First-principles data

At the r2SCAN+rVV10 level, Ir2Si(001) on Cu3Al(001) shows a work of interfacial separation of 4.05 J/m^2, a d_min (film–substrate) of 2.51 Å and a Φ(Ir2Si) − Φ(Cu3Al) of 0.74 eV.